DFT results

Within r2SCAN+rVV10, Cs3Ge2Cl7 (I4/mmm) is found to have a formation energy of -1.71 eV per atom. Sc2CCl (P63/mmc) was studied in r2SCAN+rVV10, where its formation energy equals -1.45 eV per atom. rhombohedral HgLi2B2 (R-3m) was studied in r²SCAN, where its formation energy equals -0.22 eV per atom. Within r²SCAN, ZnNi(CN)4 (Cccm) (no spin) is found to have a formation energy of 0.19 eV per atom. LiTbRh2P2 (P-3m1) was studied in r²SCAN, where its formation energy equals -1.14 eV per atom. Within r²SCAN, tetragonal SrC4O4 (I-4m2) is found to have a formation energy of -1.14 eV per atom. tetragonal Be2AcSi2 (I4/mmm) was studied in r²SCAN, where its formation energy equals -0.26 eV per atom. cubic SnAgPd2 (Fm-3m) was studied in r²SCAN, where its formation energy equals -0.38 eV per atom. monoclinic TaLuO4 (P21) was studied in r²SCAN, where its formation energy equals -3.46 eV per atom. tetragonal ordered Na0.5Li0.5F (P-4m2) was studied in r2SCAN+rVV10, where its formation energy equals -2.96 eV per atom. Within r2SCAN+rVV10, tetragonal InBa2O3Br (P4/nmm) is found to have a formation energy of -2.55 eV per atom. Within vdW-DF3-opt2, cubic GaCl (Fm-3m) is found to have a formation energy of -0.85 eV per atom. Within GGA-PBEsol, cubic PdNb6As (Pm-3) is found to have a formation energy of -0.24 eV per atom. tetragonal TlSe was studied in r²SCAN, where its formation energy equals -0.38 eV per atom. As measured, it has a formation enthalpy of -61.3 kJ/mol (298 K). Au2TlPb (P-6m2) was studied in GGA-PBEsol, where its formation energy equals -0.02 eV per atom. Within r²SCAN, tetragonal GaSbO4 (P-421m) is found to have a formation energy of -1.80 eV per atom. tetragonal LaBaCsF6 (I4mm) was studied in r²SCAN, where its formation energy equals -3.98 eV per atom. Within r2SCAN+rVV10, tetragonal Os2RaB2 (I4/mmm) is found to have a formation energy of -0.15 eV per atom. tetragonal CuSr2LiH6 (I4/mmm) (no spin) was studied in r2SCAN+rVV10, where its formation energy equals -0.51 eV per atom. tetragonal PtBaH3 (I4/mcm) was studied in GGA-PBEsol, where its formation energy equals -0.62 eV per atom. Within r²SCAN, hexagonal AlCuCa2Si2 (P-6m2) is found to have a formation energy of -0.44 eV per atom. Within r²SCAN, tetragonal Hg4La3Ge (I4/mcm) is found to have a formation energy of -0.65 eV per atom. Within r²SCAN, Zr2H (Pn-3m) is found to have a formation energy of -0.29 eV per atom. orthorhombic Sn4Mo3Y2 (Immm) was studied in r²SCAN, where its formation energy equals -0.28 eV per atom. orthorhombic IrP (Pnma) was studied in r²SCAN, where its formation energy equals -0.45 eV per atom. Within r2SCAN+rVV10, monoclinic Au3AgO6 (Pc) is found to have a formation energy of -0.16 eV per atom. rhombohedral TaCN3 (R-3c) was studied in HSE, where its formation energy equals -0.32 eV per atom. Within r2SCAN+rVV10, orthorhombic ThY2Se4 (Cmmm) is found to have a formation energy of -2.02 eV per atom. tetragonal LiBO2 (I-42m) was studied in r2SCAN+rVV10, where its formation energy equals -2.53 eV per atom. In experiments on LiBO2 (P21/c), the formation enthalpy is -1032.2 kJ/mol, or -2.6745 eV/atom (298.15 K). tetragonal RaPH (P4/nmm) was studied in r²SCAN, where its formation energy equals -0.72 eV per atom. cubic InY3O6 (Ia-3) was studied in r²SCAN, where its formation energy equals -3.34 eV per atom. Within HSE, monoclinic AlNaSiO4 (Cc) is found to have a formation energy of -2.85 eV per atom. Experiment gives AlNaSiO4 (nepheline, P63) a formation enthalpy of -2092.8 kJ/mol (298 K).